crystal & symmetry & functional & DOS near E$_F$ (about ±0.4 eV) [states/eV per atom] \\
\hline
Ca$_4$InSnGe$_4$ & P4/m & HSE06 & 0.311 \\